Simulation summary

When FeIr [P4/nmm, No. 129] is calculated with r2SCAN, the volume is 13.2 Å³/atom.
When CCoO₆W [C2/m, No. 12] is calculated with r2SCAN+U+rVV10, the formation energy is -1.48 eV/atom.
We ran r2SCAN+rVV10 on GaSe₂Zn [Pm, No. 6] and found that its volume is 23.6 Å³/atom.
We ran r2SCAN, harmonic on LiBe3BO5 [P21] and found that its lowest optical phonon at Γ (negative if imaginary) by r2SCAN is 179 cm⁻¹, its highest phonon at Γ without the LO shift by r2SCAN is 1129 cm⁻¹, its lowest phonon among the waves that double the cell (negative if imaginary) by r2SCAN is 92 cm⁻¹, its most imaginary phonon (negative, or 0 if there is none) by r2SCAN is 0 cm⁻¹, its top of the phonon spectrum by r2SCAN is 1167 cm⁻¹ and its mean phonon frequency by r2SCAN is 628 cm⁻¹.